We ran r2SCAN on Zr3Pt in Pm-3n and found that its calculated bandgap energy is 0.0 eV.

We ran r2SCAN on LiHfPd in P4/nmm (species: N2 O2) and found that its exothermicity of the N2 uptake reaction is 7.75 eV per molecule, its first-step gravimetric N2 capacity is 0.8 %, its exothermicity of the O2 uptake reaction is 11.87 eV per molecule and its first-step gravimetric O2 capacity is 6.4 %.

We ran r2SCAN on Ti3Fe4Si in Im-3m and found that its cell volume per atom is 12 A^3/atom.

When Sr2Cd(PO4)2 in R3 is calculated with HSE06, the calculated bandgap energy is 4.8 eV.

We ran r2SCAN+rVV10 on Mg3Zn12AlOF31 in Cm and found that its self-trapping energy EST of a hole is 1.49 eV.

When Ba4Ni3O10 in Cmce is calculated with r2SCAN, the total magnetic moment per atom is 0.0 Bohr magnetons per atom.

When CsInB2N2 in C2 is calculated with r2SCAN+rVV10, the density is 3.65 g/cc, the E_hull (compound itself excluded from the hull) is 59 meV atom⁻¹, the E_coh is 5.24 eV/atom and the density of states at the Fermi level is 0.32 per eV per atom.

When Ba2Ca3Bi3 in P63/mcm (face: (0 0 1)) is calculated with r2SCAN+rVV10, with faces that a learned potential relaxed and DFT didn't, the E_f (5 nm NP, from slabs relaxed by MLIP, not DFT) is -0.866 eV/atom.

When Ca4GeSi in Pmc21 is calculated with r2SCAN, the cell volume per atom is 28 A^3/atom.

When Li2AuAl in F-43m is calculated with r2SCAN, the enthalpy of formation is -0.5 eV/atom.

We ran r2SCAN on Hf5Ti2N8 in Cmcm and found that its bulk elastic modulus is 262 GPa.

When MoRhB4 in Pmma is calculated with r2SCAN, the density is 7.27 g/cc, the E_hull (compound itself excluded from the hull) is 76 meV atom⁻¹, the E_coh is 6.27 eV/atom and the density of states at the Fermi level is 0.28 per eV per atom.